Computed values

Formula & Case & Functional & Remark & Result \\
\hline
SiHOC(CH$_3$)(CHC(CH$_3$)(O)) on the (10$\bar{1}$5) surface of ruthenium & - & rev-vdW-DF2 & a bond is so stretched that an adsorbate may be little more than its pieces; some starts fell apart, so it may be short-lived & net Bader charge on the adsorbate -0.44 e; work function change on adsorption (one adsorbate per 1.35 nm²) -0.26 eV; highest harmonic wavenumber of the adsorbate 3030 cm-1 \\
SiH on Br/Mo(110) at an Br precoverage of 6.2 atoms/nm² & 1.12 nm² surface supercell & rev-vdW-DF2 & - & net Bader charge on the adsorbate -0.23 e; work function change on adsorption 0.02 eV; highest harmonic wavenumber of the adsorbate 2074 cm-1 \\
Mo(NtBu)2(NMe2)2 adsorbed on Si(100)-(2×1), with one Cl on each dimer atom & coverage 0.42 per nm², intact & r2SCAN+rVV10 & the gap nearly closes, so it's sensitive to the cell and method & net Bader charge on the adsorbate 0.02 e; vacuum level shift on adsorption -0.08 eV \\
SiH2(NEt2)2 adsorbed on bare α-quartz SiO2(0001), closed by siloxane bridges & molecularly adsorbed at 0.70 per nm² & r2SCAN+rVV10 & - & net Bader charge on the adsorbate 0.02 e; vacuum level shift on adsorption -0.08 eV \\
CHCC(O)CHCCC_ads on iridium (211) & - & rev-vdW-DF2 & - & net Bader charge on the adsorbate -0.95 e; work function change on adsorption (one adsorbate per 1.09 nm²) 0.20 eV; highest harmonic wavenumber of the adsorbate 3109 cm-1 \\
CoCp2 adsorbed on bare Rh(111) & molecularly adsorbed at 1.01 per nm² & r2SCAN+rVV10 & the clean slab may have lower forms & net Bader charge on the adsorbate 0.06 e; work function change on adsorption -1.51 eV; magnitude of the adsorbate's Hirshfeld spin moment 1.02 μB \\